Simulation summary

| Compound | Space group | System | Method | Remark | Result |
|---|---|---|---|---|---|
| monoclinic ZrO2 | P21/c | W on Zr's site, charge -1, spin 3/2, about C1 symmetry, nucleus: O with 2 Zr at 2.00 to 2.15 Å and 1 W at 2.03 Å, 2.03 Å from the atom with the most spin | PBEsol on HSE06 geometries | - | isotropic part of the ¹⁷O hyperfine tensor 1.25 MHz; anisotropic ¹⁷O hyperfine coupling constant b (A∥ = a + 2b) 1.48 MHz; ¹⁷O NQCC -1.33 MHz; site spin magnetisation (Voronoi-cell integration) 0.107 electrons |
| a shorted capacitor of polar (Pca21) Hf0.5Zr0.5O2 (001) between Ta-ended TaN(111) electrodes | - | 8 cation planes thick, ordered alloy, rock-salt TaN strained to fit the film, abrupt single-domain model, polarization counted from cubic fluorite, with 1/2 O added and 1/2 H added for each outermost cation at its top interface, polarized toward the top interface | TASK on r²SCAN+rVV10 geometries | not checked against measurements; an electrode reconstructed | Ez in the film (+z along the out-of-plane polarization) 2.0 MV/cm |
| monoclinic HfO2 | No. 14 | (Cu_i + Zr_Hf) complex, charge +3 | r²SCAN | - | Bader charge of one O atom 3.6 Å from the defect center -1.17 e; Bader charge of one O atom 3.7 Å from the defect center -1.34 e; Bader charge of one Hf atom 3.9 Å from the defect center 2.61 e; Bader charge of one O atom 4.0 Å from the defect center -1.35 e; Bader charge of one O atom 4.1 Å from the defect center -1.33 e; Bader charge of one Hf atom 4.2 Å from the defect center 2.67 e |
| gas-phase ion-pair formation e⁻ + Mo(CO)5(NMe3) → Mo(CO)4(NMe3)⁻ + CO⁺ + e⁻ | - | - | r²SCAN-D4//ωB97X-D3(BJ) | not checked against measurements | thermochemical reaction threshold ΔE(0 K) 14.16 eV |
| cubic MgZn7Se8 (magnesium zinc selenide) | No. 216 | point defect Ag_Mg, an ordered alloy | DD-RSH-CAM | a lower state may be missing; this method missed its lab check on levels | photoluminescence linewidth at room temperature for recombination of a conduction-band electron with the defect in charge state 0 0.25 eV |
| amorphous In-Ga-Zn oxide (In:Ga:Zn = 4:2:3) | - | Zn atom (neighbours O at 1.88, 1.93 and 2.01 Å; nearest metal In at 2.66 Å; 1.86 Å from the defect) at an O vacancy holding one H (charge 0; as H on metal; the missing O was bonded to 2 In and 1 Zn; nearest metals Zn at 1.9 Å, In at 1.9 Å, In at 2.9 Å, In at 2.9 Å and Ga at 3.2 Å) | LAK on r²SCAN geometries | not checked against measurements; a learned potential made the glass; the isotropic part lacks core polarization; this form is never the stable one in HSE06 | ⁶⁷Zn isotropic hyperfine parameter A_iso 182 MHz; ⁶⁷Zn hyperfine coupling Axx (smallest-magnitude principal value) 167 MHz; intermediate-magnitude principal value of the ⁶⁷Zn hyperfine tensor 170 MHz; ⁶⁷Zn hyperfine principal value (largest in magnitude) 208 MHz |
| zinc-blende CdTe | No. 216 | point defect Re_Cd, net spin 4 μB at charge +1 and 5 μB at charge 0, in a metastable form at charge +1 | HISS | such values missed their lab check | relaxation energy in charge state +1, from the equilibrium geometry of charge state 0 0.33 eV; Huang–Rhys S of the final charge state +1 after a vertical transition at the geometry of charge state 0 41; effective mode energy in charge state +1, one-dimensional +1/0 configuration coordinate 8 meV; relaxation energy in charge state 0, from the equilibrium geometry of charge state +1 0.38 eV; Huang–Rhys S of the final charge state 0 after a vertical transition at the geometry of charge state +1 44; effective mode energy in charge state 0, one-dimensional +1/0 configuration coordinate 8 meV |
| tetragonal InAlP2 (indium aluminum phosphide) | No. 115 | point defect Na_Al, with the pure elements as reservoirs | HSE06 | not checked against measurements | formation energy ΔEf with the Fermi level at the center of the bandgap 2.57 eV; lowest-formation-energy charge state at midgap -2 e; defect formation energy at the valence band maximum (q = +4) 3.48 eV; defect formation energy at the valence band maximum (q = +2) 3.56 eV; defect formation energy at the valence band maximum (q = 0) 3.88 eV; defect formation energy at the valence band maximum (q = -1) 4.17 eV |
| reaction of Hf(OH)3Cl with H2O to form Hf(OH)4 and HCl in the gas phase | - | - | PBE0-D3(BJ)//ωB97X-D3(BJ) | the same calculation in ωB97M-V missed its lab check on transition metals' reaction enthalpies | ΔrH(298 K) 44.3 kJ/mol |
| wurtzite AlN | No. 186 | (Ti_Al + O_N) complex, charge -1, spin 3/2, about C1 symmetry, nucleus: N with 4 Al at 1.85 to 1.91 Å, 3.51 Å from the atom with the most spin | PBEsol on HSE06 geometries | - | isotropic ¹⁴N hfcc 13.6 MHz; ¹⁴N anisotropic hyperfine constant b (A∥ = a + 2b) 0.94 MHz; quadrupolar coupling constant CQ for nitrogen-14 -0.17 MHz; site spin magnetisation (Voronoi-cell integration) 0.079 electrons |
| the gas-phase protolysis Ta(CH3)3Cl2 + CH3SH → Ta(CH3S)(CH3)3Cl + HCl | - | - | transition-state theory with Eckart tunneling on CCSD(T)//ωB97X-D3(BJ) | the same calculation in ωB97M-V missed its lab check on rates; its basis overbinds saddles with such heavy atoms, so the barrier is probably too low | log10 k at 100 °C (high-pressure limit, k in cm³ molecule⁻¹ s⁻¹) -25.7; log10 k at 200 °C (high-pressure limit, k in cm³ molecule⁻¹ s⁻¹) -23.3; log10 k at 300 °C (high-pressure limit, k in cm³ molecule⁻¹ s⁻¹) -21.6; log10 k at 400 °C (high-pressure limit, k in cm³ molecule⁻¹ s⁻¹) -20.4 |
| one CO2 molecule on suspended monolayer hexagonal BN with a 13-atom hole of the three rings around one B whose 9 rim atoms are each passivated by one H | - | - | r²SCAN+rVV10 | - | ZPE correction (permeation TS minus free-gas reference) 0.013 eV |
| SiF3-Si(GeH3)3 SiGe cluster model with its Si-Si bond oxidized by HO2⁻ in aqueous solution | - | 3 further explicit waters, etchant at 1 mol/L, multistep oxidation | PBE0-D3(BJ)/SMD//B3LYP-D4 | this method missed its lab check | Gibbs free energy of the reactant complex relative to the separated reactants at 25 °C 23.9 kJ/mol; G_rel of the intermediate (adduct, 25 °C, separated reactants as reference) -48.7 kJ/mol; G(TS2) − G(separated reactants) for Si–O bond making, Si–Si and O–O bond breaking and H transfer at 25 °C -26.9 kJ/mol; ΔG(separated reactants → product complex) at 25 °C -545.9 kJ/mol |
| C2H2(ad) → 2 CH(ad) on Si-terminated Mo3Si(110), precovered with 11.8 N per nm² | - | 1.35 nm² cell | rev-vdW-DF2 | this method missed its lab check on clean surfaces' barriers; the layer has a lower arrangement that the search missed; the surface itself rearranges; the layer rearranges into a lower form than its reference; may include a further rebuilding of the surface | ETS(covered) − ETS(clean), both relative to the gas phase 0.37 eV |
| the aqueous cleavage of the Ge-O bond of GeH(SiH3)2-OH (a cluster model of SiGe) by OH⁻ | - | 3 further explicit waters, etchant at 1 mol/L, associative path | ωB97M-V/C-PCM//B3LYP-D4 | this method missed its lab check | free energy of activation ΔG_act (25 °C, max. rise from reactants or any prior minimum) 33.4 kJ/mol; decadic logarithm of the Eyring–Polanyi rate per bond in s⁻¹ at 25 °C with etchant at 1 mol dm⁻³ 6.9 |
| amorphous phase of In-Ga-Zn-O with 1:1:2 cation stoichiometry | - | O atom (bonded to 2 Ga and 1 Zn; 2.54 Å from the defect) at interstitial H (charge -1; as H on metal; nearest metals Ga at 1.7 Å, In at 1.9 Å, Zn at 2.8 Å, Zn at 2.9 Å and Zn at 3.2 Å) | r²SCAN | not checked against measurements; a learned potential made the glass; usually not the lowest form at this charge; without the cell's charged background, about 0.2 eV higher per unit of positive charge; with the core hole its sign may differ | initial-state O 1s core-level shift (CLS) from the mean O binding energy in the defect-free film 0.07 eV; initial-state contribution to the O 1s binding energy shift, referenced to the same atom with no defect present -0.25 eV |
| H at an interstitial site in amorphous In-Si-Zn oxide (In:Si:Zn = 3:1:2 at. ratio) | - | 145-atom sample no. 3 | HSE06 | a learned potential made the glass; not checked against measurements; the RPA puts such levels lower in energy | Ec − E(+1/-1) between the ground-state sites of the two charge states (q = -1: hydride only) -0.56 eV; +1/-1 transition level depth below the conduction band edge, from the global-minimum site of each charge state -0.31 eV |
| hydroxylated (110) face of rutile SnO2 with 4.7 terminal OH and 4.7 bridging OH per nm² | - | reaction O-H* + SnEt4 → O-SnEt3* + C2H6 (first ligand exchange), 1.29 nm² cell | rev-vdW-DF2//r²SCAN+rVV10 | not checked against measurements; other bonds change too; sensitive to the slab's thickness | energy change on going from the separated reactants to the separated products -1.14 eV; reaction energy from separated reactants to adsorbed products, before desorption -1.34 eV; energy needed to release the adsorbed product into the gas phase 0.20 eV |
| gallium zinc oxide (amorphous, 2 Ga per 1 Zn) | - | Zn atom (bonded to 4 O; 3.71 Å from the defect) at an O vacancy (charge +2; the missing O was bonded to 2 Ga and 1 Zn; nearest metals Zn at 2.6 Å, Zn at 3.0 Å, Ga at 3.1 Å, Ga at 3.2 Å and Ga at 3.6 Å) | r²SCAN | such values missed their lab check; a learned potential made the glass; the sign means little, as η is near 1 | ⁶⁷Zn NMR quadrupolar coupling parameter C_Q -12.1 MHz; asymmetry parameter of the nuclear quadrupole interaction 0.91 |
| indium gallium oxide (amorphous, 1 In per 2 Ga) | - | In atom (with a share of the trapped electrons; neighbours O at 2.09, 2.15, 2.16 and 2.45 Å; nearest metal Ga at 2.54 Å; 2.69 Å from the defect) at an O vacancy holding one H (charge -1; as H on metal; the missing O was bonded to 3 In and 1 Ga; nearest metals Ga at 1.8 Å, In at 2.2 Å, In at 2.4 Å, In at 2.7 Å and Ga at 2.8 Å) | HSE06 ΔSCF on r²SCAN geometries | not checked against measurements; a learned potential made the glass; metals trap two of the electrons, and in HSE06 such forms are almost never as stable as charge +1; includes a lasting rearrangement of the glass; without the cell's charged background, about 0.2 eV higher per unit of positive charge | In 3d core-level binding energy shift relative to the In average in the defect-free film -0.76 eV |
| zinc-blende GaP | F-43m | Mg on Ga's site next to a vacancy of P, charge +1, spin 1/2, about C3v symmetry, nucleus: Mg with 3 P at 2.46 Å, part of the defect, 3.95 Å from the atom with the most spin | PBEsol on HSE06 geometries | this charge is never the stable one; the isotropic part lacks core polarization | isotropic hyperfine constant a(²⁵Mg) -5.12 MHz; axial component b of the ²⁵Mg hyperfine tensor (A∥ = A_iso + 2b) -1.28 MHz |
| amorphous In-Ga-Zn oxide (In:Ga:Zn = 4:1:1) | - | In atom (bonded to 5 O; 3.98 Å from the defect) at an O vacancy holding one H (charge +1; as H on metal; the missing O was bonded to 3 In; nearest metals In at 2.1 Å, In at 2.2 Å, In at 2.2 Å, In at 3.0 Å and In at 3.5 Å) | HSE06 on r²SCAN geometries | such values missed their lab check, which had only other elements; a learned potential made the glass; the sign means little, as η is near 1 | ¹¹⁵In nuclear quadrupole coupling constant (C_Q) 185 MHz |
| short-circuited capacitor of monoclinic P21/c Hf0.5Zr0.5O2 (001) between O-terminated RuO2(100) electrodes | - | 8 cation planes thick, ordered alloy, clamped to the polar phase's lattice, twofold axis a along the polar phase's long axis, rutile RuO2 strained to fit the film, abrupt single-domain model | r²SCAN+rVV10 | the same calculation in HSE06 missed its lab check | two-interface average electron barrier Φe 2.79 eV; average p-type Schottky barrier height of the two interfaces 1.56 eV |
| HfZrO4 (hafnium zirconium oxide) | No. 7 | point defect Co_Hf, polar orthorhombic phase, Hf and Zr in alternate (001) planes, charge -2, spin 3/2, about C1 symmetry, nucleus: Zr with 7 O at 1.98 to 2.29 Å, 3.6 Å from the atom with the most spin | PBEsol on HSE06 geometries | - | site spin magnetisation (Voronoi-cell integration) 0.007 electrons |
| the reaction Ru(acac)2(CO)2* → Ru(acac)(CO)2* + acac* on Ru(0001) precovered with 3.8 NH per nm² | - | 1.59 nm² cell, acac: acetylacetonate | rev-vdW-DF2 | this method missed its lab check on clean surfaces' barriers; DFT didn't follow the whole path; the clean surface's value is doubtful | ETS(covered) − ETS(clean), both relative to the gas phase 0.55 eV |
| initially bare α-MoO3(010), after replacing 5.4 O per nm² by 2 Cl each | - | 1.29 nm² cell | RPBE//r²SCAN+rVV10 | a rebuilt layer, which a real surface needn't reach; the slab may be too thin | vacuum level offset between the modified and unmodified surfaces (modified minus unmodified), referenced to the bulk-like region of the slab -1.09 eV |
| interstitial Sb in amorphous Ir45Ta55 | - | relaxed from the largest voids, mean over sites | RPBE on r²SCAN geometries | not checked against measurements; a learned potential made the glass | solution energy relative to bulk Sb 0.95 eV; solution energy at the transition state of the lowest-barrier hop (bulk Sb reference) 2.47 eV |
| cubic Ni | No. 225 | freestanding nanowire (growth direction [100], diameter 1 nm), 26 atoms per repeat, 300 K, current along the wire | RPBE on rescaled PBEsol geometries | not checked against measurements; a lower magnetic state may have been missed | Sharvin conductance 12.0 G₀; ballistic conductance per unit area 1.13 ×10¹⁵ S/m²; ballistic G/A as a fraction of the bulk value 0.641; conductivity relative to bulk at the same constant relaxation time 0.676; percentage of ballistic conductance carried by majority-spin electrons 49 % |
| the aqueous conversion of [WO2(C7H4O3)(OH)(H2O)]⁻ (octahedral, singlet, ligand bound by 1 carboxyl O and 1 phenolic O) to [WO2(C7H5O3)(OH)2]⁻ (trigonal bipyramidal, singlet, ligand bound by 1 carboxyl O, protonated at phenolic O) | - | balanced by liquid water; ligand, in any protonation state: salicylate | ωB97M-V/SMD//B3LYP-D4 with 12 explicit outer waters and a learned potential's vibrations | not checked against measurements; unsure by about 10 kJ/mol | standard free energy change ΔG° at 25 °C 30.0 kJ/mol |
| La/V co-substituted rutile TiO2 (1 La and 1 V per 16 f.u., each replacing one Ti) | - | lowest arrangement found, stress-free, space group P1, the ideal rutile cell's axes a ≤ b, single domain at 0 K and fixed strain | LDA | the same calculation in r2SCAN+rVV10 missed its lab check; the rutile cell is partly reconstructed; the rutile cell can't hold a distortion that may lower it; the cell is polar, so this may be a frozen ferroelectric's response; undoped rutile TiO2 comes out much too soft | lowest principal static dielectric constant 74.3; middle eigenvalue of ε_static 133; maximum principal static relative permittivity 229 |
| dissociation of adsorbed Co(CH3N(CH3)CH2CHN(CH3)CH3)Cl2 into adsorbed CoCl2 and adsorbed CH3N(CH3)CH2CHN(CH3)CH3 on Co/Si-terminated CoSi2(110) | - | - | harmonic transition-state theory on r²SCAN+rVV10//rev-vdW-DF2 | the same calculation in rev-vdW-DF2 missed its lab check on barriers; the barrier may be too low, as DFT didn't follow the whole path | log10 k_fwd (s⁻¹) at 200 °C 8.9; log10 k_fwd (s⁻¹) at 300 °C 9.7; log10 k_fwd (s⁻¹) at 400 °C 10.2; log10 of the backward rate constant in site⁻¹ s⁻¹ at 300 °C and unit coverages 2.8 |
| clean MgO(100) surface | - | ordered monolayer of the thiol C10H5F17S (R-SH → RS* + H*, R = 1H,1H,2H,2H-perfluorodecyl, H* on a surface anion), 3.79 molecules per nm², 2 per cell | rev-vdW-DF2 | protons moved, so the layer isn't quite the equation's product | n(gauche) for the tail bonds 0 per cell; mean number of adsorbate–substrate bonds 1 per molecule; mean d(S_mol–Mg_surf) 2.66 Å |